With HSE06, we obtain for Ag2HgSiSSe3 (#8) a formation enthalpy of -0.38 eV/atom.
Calculations on TaSn3S4Te4 (Pm) with rev-vdW-DF2 yield a formation enthalpy of -0.31 eV/atom.